Calculated properties

HISS+SOC run on WNi₃ (I4/mmm), (100) slab, 5.3 Å film finished: work function = 4.83 eV
TM run on SrAg₂GaSi, (100)-oriented slab, about 9 Å thick (on the ordered crystal's own axes), with Au for the outermost Ag finished: work function = 3.54 eV
MS-B86bl run on Pd₅Zn (P-62m), (10-10) slab, 16.3 Å film finished: work function = 4.45 eV
r2SCAN run on BaCaIrGa (R3m), (11-20) surface, 4.3 Å film finished: work function = 2.51 eV
r2SCAN run on CuSn₂, (001)-oriented slab, about 12 Å thick, with Al for the outermost Sn finished: work function = 4.08 eV
r2SCAN run on Ni₃AsS, (010)-oriented slab, about 13 Å thick (on the ordered crystal's own axes), with Se for the outermost S finished: work function = 4.72 eV
SOGGA run on AuSn₄, (010)-oriented slab, about 12 Å thick, with Sb for the outermost Sn finished: work function = 4.38 eV
r²SCAN+SOC run on MoRu₇ (P-6m2), (11-20) slab, 5.4 Å film finished: work function = 4.45 eV
PBEsol run on Y₆Bi₅Te (C2/m), (010) slab, 13.2 Å film finished: work function = 3.81 eV
r2SCAN run on PdTeSe (P21/m), (010) surface, 9.8 Å film finished: work function = 4.73 eV
r²SCAN+SOC run on RhAuIn4 (P4/mmm), (101) surface, 3.7 Å film finished: work function = 4.04 eV
SG4 run on V6Ga2C (I4/mmm), (101) surface, 13.2 Å film finished: work function = 4.25 eV
r²SCAN+SOC run on Hf₄InGaN₂ (P-6m2), (11-20) slab, 8.0 Å film finished: work function = 3.40 eV
HSE06 run on Nb6Mo5Cu (Immm), (001) surface, 13.5 Å film finished: work function = 4.77 eV
r2SCAN run on LaPtGe3 (I4mm), (100) surface, 6.7 Å film finished: work function = 4.02 eV
SG4 run on TiIrCoAl (P4mm), (110) slab, 10.6 Å film finished: work function = 4.49 eV